DFT results

## amorphous In-Ga-Zn-O (In:Ga:Zn = 1:1:4), O atom (bonded to 2 In and 2 Zn; 3.08 Å from the defect) at an O vacancy holding one H (charge -1; as H on metal; the missing O was bonded to 1 In and 3 Zn; nearest metals Zn at 1.6 Å, Zn at 1.8 Å, In at 2.0 Å, Zn at 2.1 Å and Zn at 3.5 Å)
DFT-r2SCAN results
remark: not checked against measurements; a learned potential made the glass; it may ionize in a larger cell; metals trap two of the electrons, and in HSE06 such forms are almost never as stable as charge +1; without the cell's charged background, about 0.2 eV higher per unit of positive charge; with the core hole its sign may differ
initial-state oxygen 1s core-electron binding energy minus its mean value in the film without defects: 0.29 eV
O 1s binding energy shift without final-state effects, relative to the same atom in the absence of the defect: 0.05 eV

## a-InGaZnO4 cooled at a rate of 3 × 10¹² K/s, O atom (bonded to 2 In and 1 Zn; 2.95 Å from the defect) at an O vacancy holding two H (charge 0; as two H on metals; the missing O was bonded to 1 In, 1 Ga and 2 Zn; nearest metals Ga at 1.9 Å, Zn at 2.2 Å, In at 2.4 Å, Zn at 2.5 Å and Ga at 3.5 Å)
DFT-r2SCAN results
remark: not checked against measurements; a learned potential made the glass; with the core hole its sign may differ
initial-state oxygen 1s core-electron binding energy minus its mean value in the film without defects: -0.35 eV
O 1s binding energy shift without final-state effects, relative to the same atom in the absence of the defect: 0.09 eV

## amorphous In-Zn oxide (In:Zn = 2:1), O atom (bonded to 2 In and 2 Zn; 3.54 Å from the defect) at interstitial H (charge +1; as a hydroxyl; nearest metals In at 2.6 Å, In at 2.6 Å, Zn at 2.7 Å, Zn at 2.8 Å and Zn at 3.0 Å)
DFT-r2SCAN results
remark: not checked against measurements; a learned potential made the glass; includes a lasting rearrangement of the glass; without the cell's charged background, about 0.2 eV higher per unit of positive charge; with the core hole its sign may differ
initial-state oxygen 1s core-electron binding energy minus its mean value in the film without defects: 0.25 eV
O 1s binding energy shift without final-state effects, relative to the same atom in the absence of the defect: -0.01 eV

## Ga2O3 (amorphous), O atom (bonded to 3 Ga; 3.63 Å from the defect) at an O vacancy holding two H (charge +2; as one H on metal and a hydroxyl; the missing O was bonded to 3 Ga; nearest metals Ga at 1.8 Å, Ga at 1.9 Å, Ga at 2.4 Å, Ga at 3.1 Å and Ga at 3.5 Å)
DFT-r2SCAN results
remark: not checked against measurements; a learned potential made the glass; without the cell's charged background, about 0.2 eV higher per unit of positive charge; with the core hole its sign may differ
initial-state oxygen 1s core-electron binding energy minus its mean value in the film without defects: 0.54 eV
O 1s binding energy shift without final-state effects, relative to the same atom in the absence of the defect: 0.16 eV

## amorphous In-Ga-Zn oxide (In:Ga:Zn = 3:1:2), O atom (bonded to 3 In and 1 Zn; 2.58 Å from the defect) at interstitial H (charge +1; as a hydroxyl; nearest metals In at 2.6 Å, In at 2.6 Å, In at 2.7 Å, In at 3.1 Å and In at 3.3 Å)
DFT-r2SCAN results
remark: not checked against measurements; a learned potential made the glass; without the cell's charged background, about 0.2 eV higher per unit of positive charge; with the core hole its sign may differ
initial-state oxygen 1s core-electron binding energy minus its mean value in the film without defects: -0.46 eV
O 1s binding energy shift without final-state effects, relative to the same atom in the absence of the defect: 0.08 eV

## amorphous In-Ga-Zn-O (In:Ga:Zn = 5:1:6), O atom (bonded to 1 In and 3 Zn; 2.56 Å from the defect) at interstitial H (charge -1; as H on metal; nearest metals In at 1.9 Å, Zn at 1.9 Å, Zn at 3.0 Å, In at 3.1 Å and In at 3.3 Å)
DFT-r2SCAN results
remark: not checked against measurements; a learned potential made the glass; usually not the lowest form at this charge; without the cell's charged background, about 0.2 eV higher per unit of positive charge; with the core hole its sign may differ
initial-state oxygen 1s core-electron binding energy minus its mean value in the film without defects: -0.23 eV
O 1s binding energy shift without final-state effects, relative to the same atom in the absence of the defect: -0.21 eV

## amorphous In-Ga-Zn-O (In:Ga:Zn = 2:1:1), O atom (neighbours Ga at 1.86 Å (which has 4 O), Ga at 1.87 Å (4 O), In at 2.12 Å (6 O)), quenched, defect-free, sample ID 2
DFT-r2SCAN results
remark: not checked against measurements; a learned potential made the glass
initial-state oxygen 1s core-electron binding energy minus its mean value in the film without defects: 0.19 eV

## In2O3 (amorphous), O atom (bonded to 4 In; 3.38 Å from the defect) at interstitial H (charge +1; as a hydroxyl; nearest metals In at 2.5 Å, In at 2.6 Å, In at 2.7 Å, In at 2.8 Å and In at 3.0 Å)
DFT-r2SCAN results
remark: not checked against measurements; a learned potential made the glass; without the cell's charged background, about 0.2 eV higher per unit of positive charge; with the core hole its sign may differ
initial-state oxygen 1s core-electron binding energy minus its mean value in the film without defects: 0.18 eV
O 1s binding energy shift without final-state effects, relative to the same atom in the absence of the defect: -0.05 eV

## amorphous In-Ga-Zn-O (In:Ga:Zn = 4:2:3), O atom (bonded to 2 In and 1 Zn; 2.82 Å from the defect) at an O vacancy holding one H (charge +1; as H on metal; the missing O was bonded to 2 In and 2 Zn; nearest metals Zn at 1.8 Å, Zn at 1.9 Å, In at 2.0 Å, In at 2.6 Å and In at 3.7 Å)
DFT-r2SCAN results
remark: not checked against measurements; a learned potential made the glass; without the cell's charged background, about 0.2 eV higher per unit of positive charge; with the core hole its sign may differ
initial-state oxygen 1s core-electron binding energy minus its mean value in the film without defects: -0.25 eV
O 1s binding energy shift without final-state effects, relative to the same atom in the absence of the defect: 0.19 eV

## amorphous indium gallium oxide with an atomic In:Ga ratio of 3:1, O atom (bonded to 4 In; 2.91 Å from the defect) at an O vacancy holding two H (charge +2; as one H on metal and a hydroxyl; the missing O was bonded to 2 In and 2 Ga; nearest metals Ga at 2.0 Å, In at 2.2 Å, Ga at 2.2 Å, In at 2.7 Å and Ga at 3.4 Å)
DFT-r2SCAN results
remark: not checked against measurements; a learned potential made the glass; without the cell's charged background, about 0.2 eV higher per unit of positive charge; with the core hole its sign may differ
initial-state oxygen 1s core-electron binding energy minus its mean value in the film without defects: 0.36 eV
O 1s binding energy shift without final-state effects, relative to the same atom in the absence of the defect: 0.18 eV

## amorphous indium zinc oxide with an atomic In:Zn ratio of 1:3, O atom (bonded to 1 In and 4 Zn; 3.07 Å from the defect) at an O vacancy (charge +2; the missing O was bonded to 3 In and 1 Zn; nearest metals Zn at 1.7 Å, In at 2.6 Å, In at 2.7 Å, In at 2.8 Å and Zn at 3.2 Å)
DFT-r2SCAN results
remark: not checked against measurements; a learned potential made the glass; includes a lasting rearrangement of the glass; without the cell's charged background, about 0.2 eV higher per unit of positive charge; with the core hole its sign may differ
initial-state oxygen 1s core-electron binding energy minus its mean value in the film without defects: -0.04 eV
O 1s binding energy shift without final-state effects, relative to the same atom in the absence of the defect: 0.10 eV

## amorphous In-Ga-Zn-O (In:Ga:Zn = 10:1:1), O atom (bonded to 3 In and 1 Ga; 2.65 Å from the defect) at an O vacancy (charge +2; the missing O was bonded to 3 In; nearest metals In at 2.4 Å, In at 2.6 Å, In at 2.9 Å, In at 2.9 Å and Zn at 3.2 Å)
DFT-r2SCAN results
remark: not checked against measurements; a learned potential made the glass; without the cell's charged background, about 0.2 eV higher per unit of positive charge; with the core hole its sign may differ
initial-state oxygen 1s core-electron binding energy minus its mean value in the film without defects: 1.18 eV
O 1s binding energy shift without final-state effects, relative to the same atom in the absence of the defect: 0.71 eV

## amorphous gallium zinc oxide with an atomic Ga:Zn ratio of 1:5, O atom (bonded to 1 Ga and 2 Zn; 2.93 Å from the defect) at an O vacancy (charge +2; the missing O was bonded to 1 Ga and 3 Zn; nearest metals Zn at 2.1 Å, Zn at 2.2 Å, Zn at 2.3 Å, Ga at 2.4 Å and Zn at 3.5 Å)
DFT-r2SCAN results
remark: not checked against measurements; a learned potential made the glass; includes a lasting rearrangement of the glass; without the cell's charged background, about 0.2 eV higher per unit of positive charge; with the core hole its sign may differ
initial-state oxygen 1s core-electron binding energy minus its mean value in the film without defects: -0.21 eV
O 1s binding energy shift without final-state effects, relative to the same atom in the absence of the defect: 0.65 eV

## amorphous In-Ga-Zn oxide (In:Ga:Zn = 1:3:6), O atom (neighbours Ga at 1.79 Å (which has 4 O), Zn at 1.89 Å (4 O), Zn at 1.92 Å (3 O); 2.54 Å from the defect) at interstitial H (charge -1; as H on metal; nearest metals Zn at 1.7 Å, Zn at 1.7 Å, Ga at 2.6 Å, Zn at 2.7 Å and Ga at 3.0 Å)
DFT-r2SCAN results
remark: not checked against measurements; a learned potential made the glass; usually not the lowest form at this charge; without the cell's charged background, about 0.2 eV higher per unit of positive charge; with the core hole its sign may differ
initial-state oxygen 1s core-electron binding energy minus its mean value in the film without defects: -0.33 eV
O 1s binding energy shift without final-state effects, relative to the same atom in the absence of the defect: -0.39 eV

## amorphous gallium zinc oxide with an atomic Ga:Zn ratio of 1:2, O atom (bonded to 1 Ga and 2 Zn; 2.54 Å from the defect) at interstitial H (charge -1; as H on metal; nearest metals Zn at 1.7 Å, Zn at 1.7 Å, Zn at 2.6 Å, Ga at 2.6 Å and Zn at 3.4 Å)
DFT-r2SCAN results
remark: not checked against measurements; a learned potential made the glass; usually not the lowest form at this charge; without the cell's charged background, about 0.2 eV higher per unit of positive charge; with the core hole its sign may differ
initial-state oxygen 1s core-electron binding energy minus its mean value in the film without defects: -0.12 eV
O 1s binding energy shift without final-state effects, relative to the same atom in the absence of the defect: -0.03 eV

## amorphous indium zinc oxide with an atomic In:Zn ratio of 1:1, O atom (bonded to 2 In and 2 Zn; 2.25 Å from the defect) at an O vacancy holding two H (charge +2; as one H on metal and a hydroxyl; the missing O was bonded to 4 In; nearest metals In at 1.9 Å, In at 2.2 Å, In at 2.3 Å, In at 2.3 Å and Zn at 3.5 Å)
DFT-r2SCAN results
remark: not checked against measurements; a learned potential made the glass; without the cell's charged background, about 0.2 eV higher per unit of positive charge; with the core hole its sign may differ
initial-state oxygen 1s core-electron binding energy minus its mean value in the film without defects: 0.09 eV
O 1s binding energy shift without final-state effects, relative to the same atom in the absence of the defect: -0.14 eV

## amorphous In-Ga-Zn-O (In:Ga:Zn = 2:1:2), O atom (bonded to 3 In and 1 Zn; 3.51 Å from the defect) at interstitial H (charge -1; as a hydroxyl; nearest metals Zn at 2.3 Å, Zn at 2.4 Å, In at 2.5 Å, In at 2.7 Å and In at 3.3 Å)
DFT-r2SCAN results
remark: not checked against measurements; a learned potential made the glass; metals trap two of the electrons, and in HSE06 such forms are almost never as stable as charge +1; includes a lasting rearrangement of the glass; without the cell's charged background, about 0.2 eV higher per unit of positive charge; with the core hole its sign may differ
initial-state oxygen 1s core-electron binding energy minus its mean value in the film without defects: -0.22 eV
O 1s binding energy shift without final-state effects, relative to the same atom in the absence of the defect: -0.23 eV

## amorphous In-Ga-Zn-O (In:Ga:Zn = 3:1:1), O atom (bonded to 2 Ga and 1 Zn; 3.61 Å from the defect) at an O vacancy (charge 0; the missing O was bonded to 2 In and 2 Zn; nearest metals In at 1.7 Å, Zn at 2.1 Å, In at 2.2 Å, Zn at 2.6 Å and Ga at 3.2 Å)
DFT-r2SCAN results
remark: not checked against measurements; a learned potential made the glass; with the core hole its sign may differ
initial-state oxygen 1s core-electron binding energy minus its mean value in the film without defects: 0.26 eV
O 1s binding energy shift without final-state effects, relative to the same atom in the absence of the defect: 0.09 eV

## amorphous In-Ga-Zn oxide (In:Ga:Zn = 1:2:1), O atom (bonded to 1 In and 2 Ga; 3.49 Å from the defect) at interstitial H (charge +1; as a hydroxyl; nearest metals Zn at 2.4 Å, Zn at 2.5 Å, Zn at 2.7 Å, Ga at 3.1 Å and Ga at 3.1 Å)
DFT-r2SCAN results
remark: not checked against measurements; a learned potential made the glass; without the cell's charged background, about 0.2 eV higher per unit of positive charge; with the core hole its sign may differ
initial-state oxygen 1s core-electron binding energy minus its mean value in the film without defects: 0.28 eV
O 1s binding energy shift without final-state effects, relative to the same atom in the absence of the defect: 0.31 eV

## amorphous indium gallium oxide with an atomic In:Ga ratio of 1:2, O atom (bonded to 2 In and 2 Ga; 3.51 Å from the defect) at interstitial H (charge -1; as a hydroxyl; nearest metals In at 2.4 Å, In at 2.7 Å, In at 2.7 Å, In at 2.8 Å and In at 3.0 Å)
DFT-r2SCAN results
remark: not checked against measurements; a learned potential made the glass; it may ionize in a larger cell; metals trap two of the electrons, and in HSE06 such forms are almost never as stable as charge +1; includes a lasting rearrangement of the glass; without the cell's charged background, about 0.2 eV higher per unit of positive charge; with the core hole its sign may differ
initial-state oxygen 1s core-electron binding energy minus its mean value in the film without defects: 0.42 eV
O 1s binding energy shift without final-state effects, relative to the same atom in the absence of the defect: 0.09 eV

## amorphous In-Ga-Zn-O (In:Ga:Zn = 5:1:3), O atom (bonded to 3 In and 1 Zn; 2.51 Å from the defect) at interstitial H (charge -1; as a hydroxyl; nearest metals Zn at 2.5 Å, Zn at 2.6 Å, Zn at 2.6 Å, In at 2.9 Å and In at 2.9 Å)
DFT-r2SCAN results
remark: not checked against measurements; a learned potential made the glass; metals trap two of the electrons, and in HSE06 such forms are almost never as stable as charge +1; includes a lasting rearrangement of the glass; without the cell's charged background, about 0.2 eV higher per unit of positive charge; with the core hole its sign may differ
initial-state oxygen 1s core-electron binding energy minus its mean value in the film without defects: -0.27 eV
O 1s binding energy shift without final-state effects, relative to the same atom in the absence of the defect: -0.05 eV

## amorphous In-Ga-Zn-O (In:Ga:Zn = 2:2:1), O atom (bonded to 2 In, 1 Ga and 1 Zn; 2.66 Å from the defect) at interstitial H (charge -1; as a hydroxyl; nearest metals Ga at 2.3 Å, Ga at 2.8 Å, In at 2.9 Å, Zn at 2.9 Å and In at 3.3 Å)
DFT-r2SCAN results
remark: not checked against measurements; a learned potential made the glass; metals trap two of the electrons, and in HSE06 such forms are almost never as stable as charge +1; includes a lasting rearrangement of the glass; without the cell's charged background, about 0.2 eV higher per unit of positive charge; with the core hole its sign may differ
initial-state oxygen 1s core-electron binding energy minus its mean value in the film without defects: -0.12 eV
O 1s binding energy shift without final-state effects, relative to the same atom in the absence of the defect: -0.21 eV

## amorphous indium gallium oxide with an atomic In:Ga ratio of 2:1, O atom (neighbours Ga at 1.91 Å (which has 4 O), Ga at 1.92 Å (4 O), In at 2.24 Å (6 O), In at 2.26 Å (6 O)), quenched, defect-free, sample ID 1
DFT-r2SCAN results
remark: not checked against measurements; a learned potential made the glass
initial-state oxygen 1s core-electron binding energy minus its mean value in the film without defects: 0.89 eV

## amorphous gallium zinc oxide with an atomic Ga:Zn ratio of 2:1, O atom (neighbours Ga at 1.87 Å (which has 5 O), Zn at 1.87 Å (3 O), Zn at 1.93 Å (4 O)), quenched, defect-free, sample ID 2
DFT-r2SCAN results
remark: not checked against measurements; a learned potential made the glass
initial-state oxygen 1s core-electron binding energy minus its mean value in the film without defects: -0.43 eV

## amorphous indium gallium oxide with an atomic In:Ga ratio of 1:1, O atom (bonded to 4 In; 3.39 Å from the defect) at an O vacancy (charge +2; the missing O was bonded to 2 In and 1 Ga; nearest metals In at 2.1 Å, Ga at 2.5 Å, In at 2.6 Å, In at 3.2 Å and In at 3.3 Å)
DFT-r2SCAN results
remark: not checked against measurements; a learned potential made the glass; includes a lasting rearrangement of the glass; without the cell's charged background, about 0.2 eV higher per unit of positive charge; with the core hole its sign may differ
initial-state oxygen 1s core-electron binding energy minus its mean value in the film without defects: 0.20 eV
O 1s binding energy shift without final-state effects, relative to the same atom in the absence of the defect: -0.04 eV

## amorphous indium zinc oxide with an atomic In:Zn ratio of 1:5, O atom (bonded to 1 In and 3 Zn; 3.22 Å from the defect) at an O vacancy holding one H (charge -1; as H on metal; the missing O was bonded to 3 In; nearest metals In at 2.1 Å, In at 2.1 Å, In at 2.3 Å, In at 3.5 Å and Zn at 3.5 Å)
DFT-r2SCAN results
remark: not checked against measurements; a learned potential made the glass; it may ionize in a larger cell; metals trap two of the electrons, and in HSE06 such forms are almost never as stable as charge +1; without the cell's charged background, about 0.2 eV higher per unit of positive charge; with the core hole its sign may differ
initial-state oxygen 1s core-electron binding energy minus its mean value in the film without defects: 0.01 eV
O 1s binding energy shift without final-state effects, relative to the same atom in the absence of the defect: -0.16 eV

## amorphous indium gallium oxide with an atomic In:Ga ratio of 1:5, O atom (bonded to 1 In and 2 Ga; 3.36 Å from the defect) at interstitial H (charge -1; as H on metal; nearest metals Ga at 1.5 Å, Ga at 2.8 Å, Ga at 3.1 Å, Ga at 3.3 Å and In at 3.4 Å)
DFT-r2SCAN results
remark: not checked against measurements; a learned potential made the glass; usually not the lowest form at this charge; without the cell's charged background, about 0.2 eV higher per unit of positive charge; with the core hole its sign may differ
initial-state oxygen 1s core-electron binding energy minus its mean value in the film without defects: -0.35 eV
O 1s binding energy shift without final-state effects, relative to the same atom in the absence of the defect: -0.10 eV

## amorphous In-Ga-Zn-O (In:Ga:Zn = 1:1:2), O atom (bonded to 1 In, 1 Ga and 1 Zn; 3.26 Å from the defect) at an O vacancy holding one H (charge +1; as H on metal; the missing O was bonded to 1 In and 2 Zn; nearest metals Zn at 1.8 Å, Zn at 1.9 Å, In at 2.8 Å, Zn at 2.8 Å and Zn at 3.3 Å)
DFT-r2SCAN results
remark: not checked against measurements; a learned potential made the glass; without the cell's charged background, about 0.2 eV higher per unit of positive charge; with the core hole its sign may differ
initial-state oxygen 1s core-electron binding energy minus its mean value in the film without defects: -0.10 eV
O 1s binding energy shift without final-state effects, relative to the same atom in the absence of the defect: 0.09 eV